Y₅Rh₄In (space group P4/mmm) by r2SCAN → real permittivity ε′ at 633 nm -2.4, imaginary relative permittivity (2nk) at 633 nm 11
Ti2MnSi2 (space group P4/mbm) by r2SCAN → real permittivity ε′ at 633 nm 2.7, imaginary relative permittivity (2nk) at 633 nm 18
NiIr5Ga4 (space group P4/mmm) by r2SCAN → real permittivity ε′ at 633 nm 2.7, imaginary relative permittivity (2nk) at 633 nm 22
CrFe₆Ge (space group Pm3̄) by r2SCAN → real permittivity ε′ at 633 nm -6.7, imaginary relative permittivity (2nk) at 633 nm 33
CaRu₄B₄ (space group P4₂/n) by r2SCAN → real permittivity ε′ at 633 nm 8.6, imaginary relative permittivity (2nk) at 633 nm 17
Y₂FeIr₄B₄ (space group Fmmm) by r2SCAN → real permittivity ε′ at 633 nm 7.0, imaginary relative permittivity (2nk) at 633 nm 25
Ti₂Fe₃Ir (space group P6₃/mmc) by r2SCAN → real permittivity ε′ at 633 nm -3.3, imaginary relative permittivity (2nk) at 633 nm 28
NiPS (space group Pmn21) by r2SCAN → real permittivity ε′ at 633 nm 7.5, imaginary relative permittivity (2nk) at 633 nm 9.8
Ba3ZrIr2O9 (space group P63/mmc) by r2SCAN → real permittivity ε′ at 633 nm 8.7, imaginary relative permittivity (2nk) at 633 nm 2.4
Ni2Cu2Ga (space group C2/m) by r2SCAN → real permittivity ε′ at 633 nm -7.4, imaginary relative permittivity (2nk) at 633 nm 14
CaRhAsF (space group P4/nmm) by r2SCAN → real permittivity ε′ at 633 nm 8.2, imaginary relative permittivity (2nk) at 633 nm 4.9
LiMgAuSn (space group F4̄3m) by r2SCAN → real permittivity ε′ at 633 nm 13, imaginary relative permittivity (2nk) at 633 nm 24
NiAs-type IrSn (space group P6₃/mmc) by r2SCAN → real permittivity ε′ at 633 nm -8.5, imaginary relative permittivity (2nk) at 633 nm 17
Ca₂Cu₃AuSn₄ (space group P4̄m2) by r2SCAN → real permittivity ε′ at 633 nm -6.9, imaginary relative permittivity (2nk) at 633 nm 9.8
La2MgZn3 (space group P-3m1) by r2SCAN → real permittivity ε′ at 633 nm -9.9, imaginary relative permittivity (2nk) at 633 nm 22
ScGa2Sn (space group P4/mmm) by r2SCAN → real permittivity ε′ at 633 nm -16, imaginary relative permittivity (2nk) at 633 nm 31
La₂Cu₄AuGe₃ (space group P4̄m2) by r2SCAN → real permittivity ε′ at 633 nm -2.5, imaginary relative permittivity (2nk) at 633 nm 14
Ba₃In₄Ge₄ (space group Immm) by r2SCAN → real permittivity ε′ at 633 nm -2.5, imaginary relative permittivity (2nk) at 633 nm 23
RhPt₃Ga (space group Cmcm) by r2SCAN → real permittivity ε′ at 633 nm -10, imaginary relative permittivity (2nk) at 633 nm 32
Sc6SnS4 (space group Cmcm) by r2SCAN → real permittivity ε′ at 633 nm -5.9, imaginary relative permittivity (2nk) at 633 nm 7.3
TaPt₉Al₂ (space group P4/mmm) by r2SCAN → real permittivity ε′ at 633 nm 18, imaginary relative permittivity (2nk) at 633 nm 35
Pd₉Al₂Bi (space group P4/mmm) by r2SCAN → real permittivity ε′ at 633 nm -5.5, imaginary relative permittivity (2nk) at 633 nm 32
Sc10Ge3As3 (space group P-62m) by r2SCAN → real permittivity ε′ at 633 nm 5.0, imaginary relative permittivity (2nk) at 633 nm 15
Ca₃YAl₈ (space group P3m1) by r2SCAN → real permittivity ε′ at 633 nm -1.2, imaginary relative permittivity (2nk) at 633 nm 19
La₂NiGaSi₂ (space group Imm2) by r2SCAN → real permittivity ε′ at 633 nm 5.8, imaginary relative permittivity (2nk) at 633 nm 16
CaMgAuZn (space group F4̄3m) by r2SCAN → real permittivity ε′ at 633 nm -17, imaginary relative permittivity (2nk) at 633 nm 5.1
Nb₅V₂Mo₅ (space group C2/m) by r2SCAN → real permittivity ε′ at 633 nm -4.0, imaginary relative permittivity (2nk) at 633 nm 28
Ir2Zn3Ga (space group C2/c) by r2SCAN → real permittivity ε′ at 633 nm -2.0, imaginary relative permittivity (2nk) at 633 nm 12
Hf₄ZnAl (space group C2/m) by r2SCAN → real permittivity ε′ at 633 nm 7.1, imaginary relative permittivity (2nk) at 633 nm 26
Ag3GaAl3 (space group P63/m) by r2SCAN → real permittivity ε′ at 633 nm -28, imaginary relative permittivity (2nk) at 633 nm 25
LaPd₈Ga₄ (space group I4/mmm) by r2SCAN → real permittivity ε′ at 633 nm -5.0, imaginary relative permittivity (2nk) at 633 nm 19
La₂Au₃Al₄Sn (space group P4̄m2) by r2SCAN → real permittivity ε′ at 633 nm 0.22, imaginary relative permittivity (2nk) at 633 nm 21